DFT results

* GaAl5P3As3 (Pmm2), neutral P vacancy (site 3 of 3), 24-atom cell: HSE06 calculated largest E_g near the Fermi energy 1.056 eV, calculated E_gap (HOMO-LUMO) 0.000 eV
* Rb2PtTe2 (C2/m): DD-PBE0 calculated largest E_g near the Fermi energy 1.933 eV, calculated E_gap (HOMO-LUMO) 1.933 eV